At the HSE06 on r²SCAN geometries level, an O atom (bonded to 2 In and 1 Ga at 1.82 to 2.09 Å) in indium gallium oxide (amorphous, 1 In per 1 Ga) (defect-free, melt-quenched sample 7) (remark: such values missed their lab check; a learned potential made the glass) shows a NQCC C_Q for ¹⁷O of 4.75 MHz.
At the HSE06 on r²SCAN geometries level, an O atom (of a hydroxyl; neighbours In at 2.26 Å (which has 6 O), In at 2.38 Å (6 O), In at 2.46 Å (6 O); H at 0.970 Å; 0.97 Å from the defect) at interstitial H (charge -1; as a hydroxyl; nearest metals In at 2.5 Å, In at 2.5 Å, In at 2.6 Å, In at 2.9 Å and In at 2.9 Å) in indium zinc oxide (amorphous, 5 In per 1 Zn) (remark: such values missed their lab check; a learned potential made the glass; the structure isn't a minimum in HSE06; it may ionize in a larger cell; metals trap two of the electrons, and in HSE06 such forms are almost never as stable as charge +1; includes a lasting rearrangement of the glass) shows a NQCC C_Q for ¹⁷O of -5.36 MHz and an EFG asymmetry parameter η of 0.36.
At the HSE06 on r²SCAN geometries level, an O atom (bonded to 3 Ga at 1.83 to 2.04 Å) (the higher in coupling of 2 such) in amorphous In-Ga oxide (In:Ga = 1:5) (defect-free, quenched sample 3) (remark: such values missed their lab check; a learned potential made the glass) shows a NQCC C_Q for ¹⁷O of 6.20 MHz.
According to LAK on r²SCAN geometries, an O atom (bonded to 3 Ga; to 3 Ga and 1 Zn without the defect; 3.85 Å from the defect) at an O vacancy with one H 3.3 Å away (charge -1; as H on metal; the missing O was bonded to 2 Ga and 1 Zn; the metals nearest to the vacant site are In at 1.5 Å, Ga at 1.8 Å, Zn at 2.1 Å, In at 3.2 Å and Ga at 3.3 Å) in amorphous oxide with a metal composition of In:Ga:Zn = 1:2:1 (remark: such values missed their lab check; a learned potential made the glass; metals trap two of the electrons, and in HSE06 such forms are almost never as stable as charge +1) has a NQCC C_Q for ¹⁷O of 3.60 MHz.
At the LAK on r²SCAN geometries level, an O atom (bonded to 3 In and 1 Ga; 2.49 Å from the defect) at an O vacancy (charge +2; the missing O was bonded to 2 In and 1 Ga; nearest metals Ga at 2.0 Å, In at 2.2 Å, In at 2.6 Å, In at 3.0 Å and Ga at 3.4 Å) in amorphous In-Ga oxide (In:Ga = 2:1) (remark: such values missed their lab check; a learned potential made the glass) shows a NQCC C_Q for ¹⁷O of 2.68 MHz.
According to LAK on r²SCAN geometries, an O atom (bonded to 2 Ga and 1 Zn; 3.02 Å from the defect) at an O vacancy holding one H (charge +1; as H on metal; the missing O was bonded to 3 Ga; nearest metals Ga at 1.7 Å, Ga at 2.1 Å, Ga at 3.0 Å, Ga at 3.0 Å and Zn at 3.1 Å) in amorphous Ga-Zn oxide (Ga:Zn = 2:1) (remark: such values missed their lab check; a learned potential made the glass) has a NQCC C_Q for ¹⁷O of 5.55 MHz.
At the r2SCAN meta-GGA level, an O atom (bonded to 3 Ga; 3.56 Å from the defect) at interstitial H (charge +1; as a hydroxyl; nearest metals Ga at 2.3 Å, Zn at 2.3 Å, Ga at 2.4 Å, Ga at 2.5 Å and In at 2.8 Å) in amorphous oxide with a metal composition of In:Ga:Zn = 1:4:1 (remark: such values missed their lab check; a learned potential made the glass) shows a NQCC C_Q for ¹⁷O of 6.25 MHz and an EFG asymmetry parameter η of 0.29.
At the HSE06 on r²SCAN geometries level, an O atom (bonded to 2 In and 1 Ga; 3.11 Å from the defect) at an O vacancy holding one H (charge +1; as H on metal; the missing O was bonded to 3 In and 1 Ga; nearest metals In at 2.1 Å, In at 2.3 Å, In at 2.3 Å, Ga at 2.4 Å and Ga at 3.7 Å) in amorphous In-Ga-Zn oxide (In:Ga:Zn = 3:2:1) (remark: such values missed their lab check; a learned potential made the glass) shows a NQCC C_Q for ¹⁷O of 5.44 MHz.
According to HSE06 on r²SCAN geometries, an O atom (bonded to 2 Ga at 1.79 to 1.83 Å) in glassy Ga2O3 (defect-free, melt-quenched sample 5) (remark: such values missed their lab check; a learned potential made the glass) has a NQCC C_Q for ¹⁷O of 5.67 MHz.
According to HSE06 on r²SCAN geometries, an O atom (bonded to 3 In; to 3 In and 1 Ga without the defect; 2.27 Å from the defect) at an O vacancy (charge 0; the missing O was bonded to 3 In and 1 Ga; nearest metals Ga at 1.8 Å, In at 2.0 Å, In at 2.0 Å, In at 2.8 Å and In at 3.6 Å) in indium gallium oxide (amorphous, 1 In per 2 Ga) (remark: such values missed their lab check; a learned potential made the glass) has a NQCC C_Q for ¹⁷O of 3.59 MHz.
At the r2SCAN meta-GGA level, an O atom (bonded to 3 Ga; 3.74 Å from the defect) at an O vacancy (charge +2; the missing O was bonded to 3 Ga; nearest metals Ga at 1.9 Å, Ga at 2.2 Å, Ga at 2.3 Å, Ga at 3.0 Å and Ga at 3.5 Å) in gallium zinc oxide (amorphous, 5 Ga per 1 Zn) (remark: such values missed their lab check; a learned potential made the glass) shows a NQCC C_Q for ¹⁷O of 3.56 MHz and an EFG asymmetry parameter η of 0.38.
At the r2SCAN meta-GGA level, an O atom (bonded to 3 In and 1 Zn; 2.64 Å from the defect) at interstitial H (charge -1; as H on metal; nearest metals In at 1.8 Å, Zn at 2.2 Å, In at 2.8 Å, In at 3.2 Å and In at 3.2 Å) in amorphous In-Ga-Zn oxide (In:Ga:Zn = 10:1:1) (remark: such values missed their lab check; a learned potential made the glass; usually not the lowest form at this charge; includes a lasting rearrangement of the glass) shows a NQCC C_Q for ¹⁷O of 1.84 MHz and an EFG asymmetry parameter η of 0.88.